DFT (PBEsol) predicts that In$_{6}$P$_{3}$As$_{2}$Sb in P-4m2 (at 8 GPa) has a volume change of -10.08 %.
DFT (PBEsol) predicts that Pb$_{5}$STe$_{4}$ in I4/mmm (at 4 GPa) has a volume change of -7.068 %.
DFT (PBEsol) predicts that tetragonal WO3 in P4/ncc (at 8 GPa) has a volume change of -7.908 %.
DFT (PBE) predicts that ScGa$_{3}$N$_{4}$ in P-6m2 (at 6 GPa) has a volume change of -3.472 %.
DFT (PBE) predicts that Pt2Si in I4/mmm (at 2.5 GPa) has a volume change of -1.166 %.
DFT (PBE) gives La$_{2}$NiZnS$_{6}$ in R-3 (at 2 GPa) a volume change of -2.437 %.
PBE+D3(BJ) gives CdI2-type platinum diselenide (at 2 GPa) a volume change of -2.891 %.
DFT (PBEsol) gives scandium niobate in P-4m2 (at 10 GPa) a volume change of -4.671 %.
DFT (PBEsol) predicts that ScInO$_{3}$ in R3c (at 6 GPa) has a volume change of -3.201 %.
DFT (PBEsol) gives Al8NAs4Sb3 in P3m1 (at 1 GPa) a volume change of -1.456 %.
r2SCAN+rVV10 gives B$_{2}$NP in P-6m2 (at 6 GPa) a volume change of -12.38 %.
DFT (PBE) predicts that Ca2FeMoBi4 in P-4m2 (at 3 GPa) has a volume change of -5.534 %.
DFT (PBE) predicts that Au$_{2}$NaClBr$_{2}$ in P3m1 (at 1 GPa) has a volume change of -3.200 %.
DFT (PBEsol) predicts that TiMoN$_{2}$ in P-3m1 (at 15 GPa) has a volume change of -4.052 %.
PBE+D3(BJ) predicts that LiMo$_{3}$S$_{6}$ in P-3m1 (at 1.5 GPa) has a volume change of -2.296 %.
DFT (PBE) predicts that ScGaO$_{3}$ in R3c (at 10 GPa) has a volume change of -5.176 %.
DFT (PBEsol) gives WSiC$_{2}$ in P3m1 (at 8 GPa) a volume change of -3.090 %.
r2SCAN+D3(BJ) gives NbMoS$_{3}$Se in P3m1 (at 1.5 GPa) a volume change of -2.964 %.
DFT (PBE) predicts that Cu$_{6}$SeS$_{5}$ in P3m1 (at 1.5 GPa) has a volume change of -1.885 %.
r2SCAN meta-GGA predicts that BaSrPt$_{2}$O$_{6}$ in P-6m2 (at 5 GPa) has a volume change of -4.959 %.
DFT (PBEsol) gives BaMnSb2 in I4/mmm (at 2 GPa) a volume change of -4.145 %.
DFT (PBEsol) gives CaCo$_{2}$ZrO$_{6}$ in R32 (at 3 GPa) a volume change of -1.353 %.
DFT-LDA predicts that BaZnVO4 in I4mm (at 5 GPa) has a volume change of -4.704 %.
DFT (PBEsol) predicts that CdTi$_{4}$P$_{4}$S in I4/mmm (at 4 GPa) has a volume change of -4.418 %.